crystal, symmetry, system, functional, remark, result
sapphire (aluminum(III) oxide), -, "C–Ga complex (CO–GaAl), charge +1, spin 1/2, about C1 symmetry, nucleus: O with 4 Al at 1.83 to 1.99 Å, 2.74 Å from the atom with the most spin", r2SCAN on HSE06 geometries, this charge is never the stable one; in a test radical the isotropic part was over 25% off the all-electron value, isotropic ¹⁷O hyperfine coupling a -10.2 MHz; axial ¹⁷O hyperfine coupling b (A∥ = a + 2b) -4.38 MHz
m-zirconium(IV) oxide, -, "Mn-for-Zr substitution (MnZr), charge -1, spin 2, about C1 symmetry, nucleus: O with 2 Zr at 2.00 to 2.08 Å and 1 Mn at 2.18 Å, 2.18 Å from the atom with the most spin", DD-PBE0 on HSE06 geometries, -, isotropic ¹⁷O hyperfine coupling a -12.9 MHz; axial ¹⁷O hyperfine coupling b (A∥ = a + 2b) -1.89 MHz; quadrupole coupling eQVzz/h of ¹⁷O -1.15 MHz; net spin on the atom (in its Voronoi cell) 0.060 electrons
monoclinic hafnium(IV) oxide, P2₁/c, "Lu–Sn complex (LuHf–SnHf), charge 0, spin 1/2, about C1 symmetry, nucleus: O with 3 Hf at 2.04 to 2.13 Å, 2.79 Å from the atom with the most spin", r2SCAN on HSE06 geometries, in a test radical the isotropic part was over 25% off the all-electron value, isotropic ¹⁷O hyperfine coupling a -4.18 MHz; axial ¹⁷O hyperfine coupling b (A∥ = a + 2b) -4.61 MHz